Q: What does PBEsol give for Hf5PbSnB8 [P3m1]?
A: The bulk modulus is 150 GPa.

Q: What does r2SCAN give for Rb8Al8O15(O2) [P1]?
A: The average volume per atom is 15 A^3/atom.

Q: What does r2SCAN+U ΔSCF, scaled to measurement give for beta-Ca2SiO4 [P21/c] (site: Ca1)?
A: The estimated position of the lowest-energy 4f–5d absorption of trivalent cerium is 3.87 eV.

Experiment gives HgSe (zincblende, F-43m) a density of 8.24 g/cm³ (calculated from unit cell).
Task: estimate the PBEsol result for HgSe [C2/c].
Answer: volumetric mass density 8.00 g/cc and energy relative to the most stable decomposition products 27 meV atom⁻¹